DFT results

4H-carborundum, defect pair of a beryllium-on-silicon substitution and an oxygen interstitial (Be$_{Si}$–O$_{i}$), ground-state structure at each charge state q by DD-r²SCAN (remark: not checked against measurements) → lowest principal value of the elastic dipole (positive if it expands the crystal) (charge -2, Fermi level at the valence band top) 0.8 eV, middle principal value of the elastic dipole (positive if it expands the crystal) (charge -2, Fermi level at the valence band top) 5.8 eV, highest principal value of the elastic dipole (positive if it expands the crystal) (charge -2, Fermi level at the valence band top) 27.9 eV
HfZrO4 (space group Pc), Ta on Hf's site next to a vacancy of Zr, an ordered alloy, in its lowest form at each charge by DD-r²SCAN (remark: not checked against measurements) → lowest principal value of the elastic dipole (positive if it expands the crystal) (charge -1, Fermi level at the valence band top) -7.1 eV, middle principal value of the elastic dipole (positive if it expands the crystal) (charge -1, Fermi level at the valence band top) -0.5 eV, highest principal value of the elastic dipole (positive if it expands the crystal) (charge -1, Fermi level at the valence band top) 11.9 eV
elemental silicon (Si), defect pair of sulfur on a lattice site and an oxygen interstitial (S$_{Si}$–O$_{i}$), ground-state structure at each charge state q by DFT-r2SCAN → lowest principal value of the elastic dipole (positive if it expands the crystal) (charge 0) -7.0 eV, middle principal value of the elastic dipole (positive if it expands the crystal) (charge 0) 2.1 eV, highest principal value of the elastic dipole (positive if it expands the crystal) (charge 0) 12.9 eV
zinc monoselenide (ZnSe), defect pair of a missing zinc atom and a hydrogen interstitial (v$_{Zn}$–H$_{i}$), ground-state structure at each charge state q by DFT-HSE06 (remark: not checked against measurements) → lowest principal value of the elastic dipole (positive if it expands the crystal) (charge -1, Fermi level at the valence band top) -3.4 eV, middle principal value of the elastic dipole (positive if it expands the crystal) (charge -1, Fermi level at the valence band top) -1.6 eV, highest principal value of the elastic dipole (positive if it expands the crystal) (charge -1, Fermi level at the valence band top) -1.6 eV
indium monophosphide (InP), defect pair of a carbon-on-phosphorus substitution and a missing phosphorus atom (C$_{P}$–v$_{P}$), ground-state structure at each charge state q by DD-r²SCAN → lowest principal value of the elastic dipole (positive if it expands the crystal) (charge 0) -19.0 eV, middle principal value of the elastic dipole (positive if it expands the crystal) (charge 0) -12.4 eV, highest principal value of the elastic dipole (positive if it expands the crystal) (charge 0) -9.1 eV
germanium (Ge), defect pair of sulfur on a lattice site and a fluorine interstitial (S$_{Ge}$–F$_{i}$), ground-state structure at each charge state q by DFT-HSE06 → lowest principal value of the elastic dipole (positive if it expands the crystal) (charge +1, Fermi level at the valence band top) 4.1 eV, middle principal value of the elastic dipole (positive if it expands the crystal) (charge +1, Fermi level at the valence band top) 4.1 eV, highest principal value of the elastic dipole (positive if it expands the crystal) (charge +1, Fermi level at the valence band top) 8.3 eV
alpha-quartz silicon(IV) oxide, defect pair of a gallium-on-silicon substitution and a hydrogen interstitial (Ga$_{Si}$–H$_{i}$), ground-state structure at each charge state q by DD-r²SCAN (remark: the pair may not be bound; not checked against measurements) → lowest principal value of the elastic dipole (positive if it expands the crystal) (charge -2, Fermi level at the valence band top) 1.6 eV, middle principal value of the elastic dipole (positive if it expands the crystal) (charge -2, Fermi level at the valence band top) 4.8 eV, highest principal value of the elastic dipole (positive if it expands the crystal) (charge -2, Fermi level at the valence band top) 7.9 eV
monoclinic zirconium(IV) oxide (space group P2$_{1}$/c, monoclinic), defect pair of a chlorine-on-oxygen substitution and a lanthanum-on-zirconium substitution (Cl$_{O}$–La$_{Zr}$), ground-state structure at each charge state q by DFT-r2SCAN (remark: the supercell may bias an open shell's anisotropy; unreliable, as a carrier is only weakly bound; not checked against measurements) → lowest principal value of the elastic dipole (positive if it expands the crystal) (charge -1, Fermi level at the valence band top) 12.7 eV, middle principal value of the elastic dipole (positive if it expands the crystal) (charge -1, Fermi level at the valence band top) 26.3 eV, highest principal value of the elastic dipole (positive if it expands the crystal) (charge -1, Fermi level at the valence band top) 36.6 eV
beta-gallium sesquioxide, defect pair of a calcium-on-gallium substitution and a chlorine-on-oxygen substitution (Ca$_{Ga}$–Cl$_{O}$), ground-state structure at each charge state q by DFT-r2SCAN (remark: the supercell may bias an open shell's anisotropy; not checked against measurements) → lowest principal value of the elastic dipole (positive if it expands the crystal) (charge +2, Fermi level at the valence band top) 17.1 eV, middle principal value of the elastic dipole (positive if it expands the crystal) (charge +2, Fermi level at the valence band top) 22.5 eV, highest principal value of the elastic dipole (positive if it expands the crystal) (charge +2, Fermi level at the valence band top) 26.0 eV
β-trisilicon tetranitride, defect pair of a titanium-on-silicon substitution and a hydrogen interstitial (Ti$_{Si}$–H$_{i}$), ground-state structure at each charge state q by DFT-HSE06 (remark: not checked against measurements) → lowest principal value of the elastic dipole (positive if it expands the crystal) (charge -1, Fermi level at the valence band top) 8.8 eV, middle principal value of the elastic dipole (positive if it expands the crystal) (charge -1, Fermi level at the valence band top) 16.3 eV, highest principal value of the elastic dipole (positive if it expands the crystal) (charge -1, Fermi level at the valence band top) 21.5 eV
gallium mononitride (GaN), defect pair of a germanium-on-gallium substitution and a lithium-on-gallium substitution (Ge$_{Ga}$–Li$_{Ga}$), ground-state structure at each charge state q by DFT-HSE06 (remark: not checked against measurements) → lowest principal value of the elastic dipole (positive if it expands the crystal) (charge +1, Fermi level at the valence band top) -0.2 eV, middle principal value of the elastic dipole (positive if it expands the crystal) (charge +1, Fermi level at the valence band top) 3.1 eV, highest principal value of the elastic dipole (positive if it expands the crystal) (charge +1, Fermi level at the valence band top) 6.6 eV
m-hafnium(IV) oxide, defect pair of a barium-on-hafnium substitution and a fluorine interstitial (Ba$_{Hf}$–F$_{i}$), ground-state structure at each charge state q by DFT-r2SCAN (remark: not checked against measurements) → lowest principal value of the elastic dipole (positive if it expands the crystal) (charge -3, Fermi level at the valence band top) 27.7 eV, middle principal value of the elastic dipole (positive if it expands the crystal) (charge -3, Fermi level at the valence band top) 30.4 eV, highest principal value of the elastic dipole (positive if it expands the crystal) (charge -3, Fermi level at the valence band top) 41.4 eV
aluminium nitride (AlN), defect pair of a titanium-on-aluminum substitution and a zirconium-on-aluminum substitution (Ti$_{Al}$–Zr$_{Al}$), ground-state structure at each charge state q by DFT-r2SCAN (remark: not checked against measurements) → lowest principal value of the elastic dipole (positive if it expands the crystal) (charge 0) 5.7 eV, middle principal value of the elastic dipole (positive if it expands the crystal) (charge 0) 23.5 eV, highest principal value of the elastic dipole (positive if it expands the crystal) (charge 0) 24.1 eV
alpha-aluminum(III) oxide, defect pair of a lanthanum-on-aluminum substitution and the oxygen self-interstitial (La$_{Al}$–O$_{i}$), ground-state structure at each charge state q by DD-r²SCAN (remark: not checked against measurements) → lowest principal value of the elastic dipole (positive if it expands the crystal) (charge 0) 29.9 eV, middle principal value of the elastic dipole (positive if it expands the crystal) (charge 0) 48.9 eV, highest principal value of the elastic dipole (positive if it expands the crystal) (charge 0) 59.5 eV
magnesium monoxide (MgO), rhodium-on-magnesium substitution (Rh$_{Mg}$), ground-state structure at each charge state q by DFT-r2SCAN (remark: the supercell may bias an open shell's anisotropy; not checked against measurements) → lowest principal value of the elastic dipole (positive if it expands the crystal) (charge 0) 1.6 eV, middle principal value of the elastic dipole (positive if it expands the crystal) (charge 0) 1.6 eV, highest principal value of the elastic dipole (positive if it expands the crystal) (charge 0) 9.3 eV
gallium monoarsenide (GaAs), defect pair of a tin-on-gallium substitution and a missing arsenic atom (Sn$_{Ga}$–v$_{As}$), ground-state structure at each charge state q by DFT-HSE06 → lowest principal value of the elastic dipole (positive if it expands the crystal) (charge 0) -11.5 eV, middle principal value of the elastic dipole (positive if it expands the crystal) (charge 0) -2.3 eV, highest principal value of the elastic dipole (positive if it expands the crystal) (charge 0) 3.7 eV
zircon-type ZrSiO$_{4}$, defect pair of a phosphorus-on-silicon substitution and a missing oxygen atom (P$_{Si}$–v$_{O}$), ground-state structure at each charge state q by DD-r²SCAN (remark: the supercell may bias an open shell's anisotropy; not checked against measurements) → lowest principal value of the elastic dipole (positive if it expands the crystal) (charge 0) -4.0 eV, middle principal value of the elastic dipole (positive if it expands the crystal) (charge 0) -0.5 eV, highest principal value of the elastic dipole (positive if it expands the crystal) (charge 0) 1.1 eV
wurtzite beryllium monoxide (space group P6$_{3}$mc, hexagonal), argon interstitial (Ar$_{i}$), minimum-energy geometry along the jump path by DFT-PBEsol (remark: a rival form or path lies close; not checked against measurements) → lowest principal value of the elastic dipole (positive if it expands the crystal) (charge 0) 22.5 eV, middle principal value of the elastic dipole (positive if it expands the crystal) (charge 0) 22.5 eV, highest principal value of the elastic dipole (positive if it expands the crystal) (charge 0) 45.7 eV
wurtzite ZnO (space group P63mc), Au on Zn's site, in its lowest form at each charge by DFT-r2SCAN (remark: not checked against measurements) → lowest principal value of the elastic dipole (positive if it expands the crystal) (charge -1, Fermi level at the valence band top) 6.8 eV, middle principal value of the elastic dipole (positive if it expands the crystal) (charge -1, Fermi level at the valence band top) 7.3 eV, highest principal value of the elastic dipole (positive if it expands the crystal) (charge -1, Fermi level at the valence band top) 8.4 eV
zinc telluride (ZnTe), defect pair of a phosphorus-on-tellurium substitution and a missing zinc atom (P$_{Te}$–v$_{Zn}$), ground-state structure at each charge state q by DD-r²SCAN (remark: not checked against measurements) → lowest principal value of the elastic dipole (positive if it expands the crystal) (charge -1, Fermi level at the valence band top) -8.2 eV, middle principal value of the elastic dipole (positive if it expands the crystal) (charge -1, Fermi level at the valence band top) -3.6 eV, highest principal value of the elastic dipole (positive if it expands the crystal) (charge -1, Fermi level at the valence band top) 0.1 eV
hafnon (hafnium(IV) silicate), defect pair of a nitrogen-on-oxygen substitution and an yttrium-on-hafnium substitution (N$_{O}$–Y$_{Hf}$), ground-state structure at each charge state q by DD-r²SCAN (remark: the pair may not be bound; not checked against measurements) → lowest principal value of the elastic dipole (positive if it expands the crystal) (charge -2, Fermi level at the valence band top) 18.3 eV, middle principal value of the elastic dipole (positive if it expands the crystal) (charge -2, Fermi level at the valence band top) 18.7 eV, highest principal value of the elastic dipole (positive if it expands the crystal) (charge -2, Fermi level at the valence band top) 23.9 eV